Simulation summary

DFT (PBEsol) gives CoAuAgSn2 [P3m1] (spins alternating (0001) planes) an a of 4.350 Å, a unit-cell parameter c of 5.664 Å, a density ρ of 10.75 g/cm3 and a mean nearest-neighbour distance of 2.666 Å. GAM gives NbV₄Co [F4̄3m, #216] (remark: doubtful) an E_form of 0.22 eV/atom.